Calculated properties

zinc blende ZnS (+0.75% shear deformation between [001] and [110]) was studied in hybrid DFT (HSE06), where its calculated min. direct gap equals 3.445 eV. When unstrained ZnS (zincblende, F-43m) is measured, the band gap is 3.68 eV (300 K).